Calculated properties

BaSrCa2Zn in P4/mmm, tetragonal | rMS-RPBEl | mean density of states in a window of roughly ±0.2 eV centred on EF 1.341 states/eV per atom
MnB4 in Pnnm, orthorhombic | rVV10 | mean density of states in a window of roughly ±0.2 eV centred on EF 0.170 states/eV per atom | degree of spin polarisation around EF -20.35 % | maximum local spin moment 0.563 μ_B
Pt5Ag in Cmmm, orthorhombic | HISS+SOC | mean density of states in a window of roughly ±0.2 eV centred on EF 0.624 states/eV per atom
Au5Sn in R32, rhombohedral | PBEsol+D3(BJ) | mean density of states in a window of roughly ±0.2 eV centred on EF 0.280 states/eV per atom
ordered ScP0.25Sb0.75 in Cmmm, orthorhombic | PBEsol+SOC | mean density of states in a window of roughly ±0.2 eV centred on EF 0.200 states/eV per atom
Co4Zn in I4/m, tetragonal, at 16 gigapascals | LDA (VWN) | mean density of states in a window of roughly ±0.2 eV centred on EF 1.220 states/eV per atom | degree of spin polarisation around EF -63.85 % | maximum local spin moment 1.415 μ_B
InAlNSb in P2221, orthorhombic | r2SCAN meta-GGA (remark: doubtful: it relaxed to a cell whose proportions differ from the given one's by over 8%) | mean density of states in a window of roughly ±0.2 eV centred on EF 0.423 states/eV per atom
Pd2NiSn in Fm-3m, cubic, using the Pd2AgSn cell parameters | r²SCAN+rVV10 | mean density of states in a window of roughly ±0.2 eV centred on EF 0.757 states/eV per atom | mean magnitude of the group velocity on the Fermi surface 4.544 10⁵ m/s | degree of spin polarisation around EF -41.66 % | maximum local spin moment 0.551 μ_B
MgPt2Cd in I4/mmm | DFT-LDA | mean density of states in a window of roughly ±0.2 eV centred on EF 0.262 states/eV per atom | mean magnitude of the group velocity on the Fermi surface 10.05 10⁵ m/s
Rh2As in Fm-3m | DFT (PBEsol) | mean density of states in a window of roughly ±0.2 eV centred on EF 0.347 states/eV per atom | mean magnitude of the group velocity on the Fermi surface 8.043 10⁵ m/s | Hill-averaged shear modulus GH 82.04 GPa | E_VRH 218.8 GPa | elastic stiffness c11 392.2 GPa | elastic stiffness c12 132.7 GPa
FrPtF6 in R-3m, +2% biaxial strain in the (0001) plane | SCAN | mean density of states in a window of roughly ±0.2 eV centred on EF 1.707 states/eV per atom
Pd7In in I4/mmm, tetragonal, +3% uniaxial deformation along [100], cell otherwise fixed | DFT-LDA | mean density of states in a window of roughly ±0.2 eV centred on EF 1.357 states/eV per atom
infinite-layer LaNiO2, -1.6% isotropic strain within the (001) plane | DFT (PBEsol) | mean density of states in a window of roughly ±0.2 eV centred on EF 0.315 states/eV per atom | mean magnitude of the group velocity on the Fermi surface 5.008 10⁵ m/s | degree of spin polarisation around EF -5.46 % | maximum local spin moment 0.090 μ_B | E_strained − E_unstrained 9.030 meV/atom | direction-averaged in-plane stress σip (positive for tension) -7.079 GPa
MoPtNi2 in Pmm2, orthorhombic | DFT-LDA | mean density of states in a window of roughly ±0.2 eV centred on EF 0.836 states/eV per atom | mean magnitude of the group velocity on the Fermi surface 3.501 10⁵ m/s
CoAuCu in P3m1, +1% biaxial strain in the (11-20) plane | r²SCAN+rVV10 | mean density of states in a window of roughly ±0.2 eV centred on EF 0.655 states/eV per atom | mean magnitude of the group velocity on the Fermi surface 4.535 10⁵ m/s | degree of spin polarisation around EF -58.81 % | maximum local spin moment 2.058 μ_B | E_strained − E_unstrained 2.079 meV/atom | direction-averaged in-plane stress σip (positive for tension) 2.496 GPa
Cu2InSnSb2 in R3m, rhombohedral | rev-vdW-DF2 | mean density of states in a window of roughly ±0.2 eV centred on EF 0.426 states/eV per atom